{"formula": "elementary step CH3CH2OH* ⟶ CH2CH2OH* + H* on a Ru(0001) surface precovered with 2,3-dimethylbutadiene at 1.3 nm⁻²", "case": "1.59 nm² cell, dmbd: 2,3-dimethylbutadiene", "xc": "harmonic transition-state theory on RPBE//rev-vdW-DF2", "remark": "the reactant is unbound in this method, so this means little", "log10 of the rate constant of the forward reaction in s⁻¹ at 200 °C": 3.3, "log10 of the rate constant of the forward reaction in s⁻¹ at 300 °C": 4.8, "log10 of the rate constant of the forward reaction in s⁻¹ at 400 °C": 5.9}
{"formula": "the reaction RhCp(CO)* → Rh(CO)* + (Cp)* on Rh(100)", "xc": "harmonic transition-state theory on rev-vdW-DF2", "remark": "this method missed its lab check on barriers; a ligand is bound by another atom than usual; an adsorbate's ring lies on the surface, and has nearly left its metal", "log10 of the rate constant of the forward reaction in s⁻¹ at 200 °C": 7.0, "log10 of the rate constant of the forward reaction in s⁻¹ at 300 °C": 8.1, "log10 of the rate constant of the forward reaction in s⁻¹ at 400 °C": 8.9}
{"formula": "reaction dmap* → CH3N(CH2)CH2CH(CH3)O* + H* on Al/Cu-terminated θ-CuAl2(101)", "case": "dmap: 1-dimethylamino-2-propoxide", "xc": "harmonic transition-state theory on optB88-vdW//rev-vdW-DF2", "remark": "the same calculation in rev-vdW-DF2 missed its lab check on barriers", "log10 of the rate constant of the forward reaction in s⁻¹ at 200 °C": -4.6, "log10 of the rate constant of the forward reaction in s⁻¹ at 300 °C": -1.6, "log10 of the rate constant of the forward reaction in s⁻¹ at 400 °C": 0.6}
{"formula": "reaction Ir(MeCp)(cod)* → Ir(cyclo[C(CH2)CHCHCHCH])(cod)* + H* on Ir(211) precovered with 7.7 CO per nm²", "case": "1.82 nm² cell, cod: 1,5-cyclooctadiene", "xc": "harmonic transition-state theory on optB88-vdW//rev-vdW-DF2", "remark": "the same calculation in rev-vdW-DF2 missed its lab check on clean surfaces' barriers; may be too fast, as any rise to the separated fragments isn't counted", "log10 of the rate constant of the forward reaction in s⁻¹ at 200 °C": 8.5, "log10 of the rate constant of the forward reaction in s⁻¹ at 300 °C": 9.3, "log10 of the rate constant of the forward reaction in s⁻¹ at 400 °C": 9.8}
{"formula": "reaction Mo(C2H5)Cp2Cl* → Mo(C2H4)Cp2Cl* + H* on Mo(110)", "xc": "harmonic transition-state theory on optB88-vdW//rev-vdW-DF2", "remark": "the same calculation in rev-vdW-DF2 missed its lab check on barriers; an adsorbate's ring lies on the surface, and has nearly left its metal; the barrier may be far too high, as the path may not begin at the reactant's lowest pose", "log10 of the rate constant of the forward reaction in s⁻¹ at 200 °C": 8.6, "log10 of the rate constant of the forward reaction in s⁻¹ at 400 °C": 9.9, "log10 k_b (s⁻¹ per site, unit coverages) at 300 °C": -0.2}
{"formula": "the reaction Ni(EtCp)2* + H* → Ni(EtCp)* + EtCpH* on Al-terminated NiAl(100)", "case": "EtCpH: 1-ethylcyclopentadiene", "xc": "harmonic transition-state theory on r2SCAN+rVV10//rev-vdW-DF2", "remark": "the same calculation in rev-vdW-DF2 missed its lab check on barriers; the path may rise further; only an estimate, as no saddle converged", "base-10 logarithm of the per-site forward rate constant in s⁻¹ at 200 °C and unit coverages": 3.7, "base-10 logarithm of the per-site forward rate constant in s⁻¹ at 300 °C and unit coverages": 5.5, "base-10 logarithm of the per-site forward rate constant in s⁻¹ at 400 °C and unit coverages": 6.8, "log10 k_b (s⁻¹ per site, unit coverages) at 300 °C": -22.8}